Calculated properties

Calculations on a zero-bias junction of FE Hf0.5Zr0.5O2(001) (Pca2_1) with Ti-terminated TiN(111) on both sides (8 cation planes thick, ordered alloy, rock-salt TiN strained to fit the film, abrupt single-domain model, polarization counted from cubic fluorite, with Zr in place of all the outermost cations at its top interface) with r²SCAN+rVV10 (remark: not checked against measurements) yield an energy difference between the polarities (polarized up minus down) of 0.07 J/m² and a voltage on the top electrode that makes both polarities equally stable (to first order) of -0.07 V.